Q: What does LAK on r2SCAN geometries give for an In atom (bonded to 5 O; to 4 O without the defect; 3.96 Å from the defect) at an O vacancy (charge +2; the missing O was bonded to 1 In and 3 Zn; nearest metals Zn at 1.9 Å, Zn at 2.1 Å, In at 2.6 Å, Zn at 2.9 Å and Ga at 3.3 Å) in amorphous InGaZnO4 (cooled at 270 K/ps) (remark: such values missed their lab check, which had only other elements; a learned potential made the glass; includes a lasting rearrangement of the glass)?
A: The quadrupole coupling C_Q of ¹¹⁵In is -317 MHz.